Simulation summary

Formula & Symmetry & Functional & Mean lattice thermal conductivity at 300 K [W/(m K)] & Lattice thermal conductivity across the c axis at 300 K [W/(m K)] & Lattice thermal conductivity along the c axis at 300 K [W/(m K)] & Mean lattice thermal conductivity at 300 K with a single isotope of each element [W/(m K)] \\
\hline
Zn₄S₃O & P6₃mc, #186 & PBEsol & 20.58 & 19.49 & 22.76 & 21.68 \\